DFT results

## VHf2C3 (110) [I4/mmm], 9.0 Å thin film
r2SCAN meta-GGA results
vacuum work function: 3.72 eV

## V, (0001) surface slab, thickness ≈ 11 Å, Mn substituted for the outermost V
BEEF-vdW results
vacuum work function: 4.57 eV

## Fe3As (10-10) [P63/mmc], 4.3 Å thin film
mBEEF results
vacuum work function: 4.39 eV

## Fe8N (101) [I4/mmm], 4.1 Å thin film
r2SCAN meta-GGA results
vacuum work function: 4.67 eV

## InSc8S4 (101) [I4/m], 3.4 Å thin film
BLYP results
vacuum work function: 2.31 eV

## Cu2Zn3 [Fdd2], (100) surface, 6.5 Å film
DFT (PBEsol) results
remark: doubtful: the cells may differ in a second way, such as a distortion that only some of them made, so their differences needn't come from the stated change
vacuum work function: 4.78 eV

## Cu4Ni4Pd (001) [I4/mmm], 7.1 Å thin film
r2SCAN meta-GGA results
vacuum work function: 4.66 eV

## AlIn2Sb3 (010) [Cm], 5.8 Å thin film
r2SCAN meta-GGA results
vacuum work function: 4.33 eV

## AgZr5 (101) [P4/mmm], 6.1 Å thin film
DFT (PBEsol) results
vacuum work function: 3.57 eV

## IrLaMgSi2 (100) [I-4m2], 8.2 Å thin film
vdW-DF2 results
vacuum work function: 3.30 eV

## Fe3PtNi2, (110) film, about 7 Å thick (on the ordered crystal's own axes), with Mn for the outermost Fe
r2SCAN meta-GGA results
vacuum work function: 4.52 eV

## Sc5CuZn4 [P4/mmm], (110) surface, 9.3 Å film
HSE06 hybrid DFT results
vacuum work function: 3.80 eV

## Y2Rh2Au [P4/mbm], (100) surface, 10.7 Å film
DFT (PBEsol) results
vacuum work function: 3.27 eV

## AgAuZr2 (110) [P4/mmm], 6.5 Å thin film
r2SCAN meta-GGA results
vacuum work function: 3.75 eV

## Fe3N2 [Pnma], (001) surface, 11.0 Å film
HSE06 hybrid DFT results
vacuum work function: 4.32 eV

## NiCo2Ta (100) [I-4m2], 9.0 Å thin film
OFR2 results
vacuum work function: 4.49 eV

## L12 Rh3Ta (111) [Pm-3m], 4.4 Å thin film
HSE06 hybrid DFT results
vacuum work function: 4.82 eV

## AuSrAs (11-20) [P-6m2], 11.0 Å thin film
MS-B86bl results
vacuum work function: 3.40 eV

## SnZrTeS3, Bi_S center (site 1 of 3) in a sheet, 1-in-18 replacement
AM05 results
remark: doubtful
vacuum work function: 5.03 eV

## Rh3NbTi2 (110) [P4/mmm], 6.2 Å thin film
HSE06 hybrid DFT results
vacuum work function: 4.19 eV

## Zn2AuCa, (010) surface slab, around 10 Å in thickness, indices relative to the ordered structure's axes, outermost Ca exchanged for Sr
DFT (PBEsol) results
vacuum work function: 2.42 eV

## Cu2YSi2, (100) surface slab, thickness ≈ 8 Å, Au substituted for the outermost Cu
HISS results
vacuum work function: 4.42 eV

## Nb5Ta4Hf (101) [P4/mmm], 12.9 Å thin film
HSE06 hybrid DFT results
vacuum work function: 3.69 eV

## Mo2Y2Ge2C, (100) surface slab, around 9 Å in thickness, indices relative to the ordered structure's axes, outermost Mo exchanged for W
HSE06 hybrid DFT results
vacuum work function: 3.54 eV

## Heusler AlCo2Ti (110) [Fm-3m], 4.1 Å thin film
r2SCAN meta-GGA results
remark: doubtful
vacuum work function: 4.35 eV

## Ga5CuCo4 (110) [P4/mmm], 8.0 Å thin film
r2SCAN+rVV10 results
vacuum work function: 4.75 eV

## MgSc3In2, (10-10) film, about 9 Å thick ({211} on the underlying cubic axes)
HSE06 hybrid DFT results
vacuum work function: 3.67 eV

## Mn5V4Nb (101) [P4/mmm], 8.5 Å thin film
HSEsol results
vacuum work function: 4.01 eV

## Ga6AuRu5 (001) [Immm], 6.4 Å thin film
r2SCAN meta-GGA results
vacuum work function: 4.80 eV

## MoTi2Sb (110) [P4/mmm], 12.0 Å thin film
r2SCAN meta-GGA results
vacuum work function: 4.35 eV

## PtCoSe4 [P2/m], free-standing 2D crystal, 2 monolayers
r2SCAN+rVV10 results
vacuum work function: 5.73 eV

## RhLa2As2 (11-20) [P63/mmc], 6.4 Å thin film
DFT (PBEsol) results
vacuum work function: 3.57 eV